Calculated properties

With r²SCAN+rVV10, we obtain for dicobalt hexacarbonyl tert-butylacetylene adsorbed on amorphous Al2O3 with 7.2 F per nm² (coverage 0.45 per nm², intact) (remark: one small patch, and a learned potential made the glass; the surface is metastable, as it has a lower form) a q_ads (Bader, net) of 0.01 e and a change in vacuum level on adsorption of -0.39 eV.
Calculations on the reaction WF6 → WF5* + F* (dissociative adsorption) on clean (0001) surface of Co (0.84 nm² cell) with rev-vdW-DF2//r²SCAN+rVV10 (remark: r2SCAN+rVV10 missed its lab check on barriers; a higher saddle may lie on the way; the saddle covers only a later part of the step; the saddle covers only part of the step) yield a reverse activation energy of 0.20 eV.
With CCSD(T)//ωB97X-D3(BJ), we obtain for the gas-phase protolysis Ti(CH3)Cl3 + CH3CH(CH3)OH → Ti(CH3CH(CH3)O)Cl3 + CH4 (remark: the same calculation in ωB97M-V missed its lab check on transition metals' reaction enthalpies) an enthalpy of reaction at 298 K of -185.0 kJ/mol.
With transition-state theory on HSE06-D3(BJ)//r²SCAN+rVV10, we obtain for the etch step (*N)3SiF + FNO(g) → (*N)2SiF2 + *N(NO) (FNO breaking the Si-N back bond) on a-Si3N4 with coverages of 4.3 nm⁻² for F and 4.3 nm⁻² for NH (at the Si that starts bonded to F at 1.58, N at 1.73, N at 1.77 and N at 1.80 Å, whose 1.77 Å bond breaks, 1.16 nm² cell) (remark: r2SCAN+rVV10 missed its lab check on barriers; a lower path may exist; its edge-sharing tetrahedra may be unusually reactive; one patch of a glass that a learned potential made; one site of one small amorphous model; the saddle may be that of another motion; the surface is metastable, as it has a lower form) a log10(r/s⁻¹) for barrier crossing per vacant site from the gas at 1 Torr and 25 °C of -8.1, a log10(r/s⁻¹) for barrier crossing per vacant site from the gas at 1 Torr and 250 °C of -4.3, a log10(r/s⁻¹) for barrier crossing per vacant site from the gas at 1 Torr and 600 °C of -2.1, a log₁₀ of the surface reaction rate constant k (s⁻¹) from the adsorbed state at 25 °C of -2.4, a log₁₀ of the surface reaction rate constant k (s⁻¹) from the adsorbed state at 250 °C of 3.4 and a log₁₀ of the surface reaction rate constant k (s⁻¹) from the adsorbed state at 600 °C of 6.6.
Calculations on the recoil ejection of HfCl from the surface of initially bare amorphous HfO2 surface modified by 0.8 added HCl per nm² (kick along the outward normal to the group HfCl as a whole, which has 5 Hf-O bonds to the surface and whose Hf lies 2.21 Å below the highest atom, 1.19 nm² cell at 0 K, one trajectory after a recoil of 25.37 eV, the departing fragment being the kicked atoms with any ligands that hung on them, less any that have broken away) with r²SCAN molecular dynamics (remark: may be off, as the trajectory didn't conserve energy well; a learned potential made the glass) yield an upward displacement of the departing fragment at t = 244.3 fs of 6.50 Å, an upward displacement of the departing fragment at t = 283.3 fs of 7.02 Å, an upward displacement of the departing fragment at t = 322.3 fs of 7.51 Å and an upward displacement of the departing fragment at t = 378.46 fs of 8.01 Å.
Calculations on the step along [001] on the (110) surface of Ir in #225 (unreconstructed, one layer high, from the vicinal (210) surface with terraces 4.1 Å wide) with GGA-PBEsol yield a drop in ledge energy per repeat length on geometry optimization of 26 meV, a broken-bond count per step-edge repeat length (terrace contribution subtracted, neighbour cut-off 3.25 Å) of 1, a period along the step edge of 3.84 Å and a h_step of 1.36 Å.
Calculations on substitutionally Nb-doped MgZnO2 (Pmc21), Nb_Mg on 3.12% of the Mg sites, 6.6×10²⁰ cm⁻³ (ordered alloy, periodic array of neutral dopants, at the undoped r2SCAN lattice, no spin-orbit coupling) with LAK on r²SCAN geometries (remark: not checked against measurements) yield a v_doped/v_undoped (band velocity at the Fermi surface, supercell folding corrected) of 0.99, an unfolded spectral weight at the Fermi wave vector kF of 98 %, a niobium admixture in the band at the Fermi energy of 1.1 % and a Fermi-surface band character from the original atom on the dopant site, before substitution of 0.3 %.
With HSE, we obtain for a complex of substitutional Au and substitutional Ga in c-Si (net spin 2 μB at charge 0 and 1 μB at charge -1) (remark: the spin is unsure) a (-1/0) defect level above the top of the valence band of 0.66 eV and a (-1/0) defect level below the bottom of the conduction band of 0.48 eV.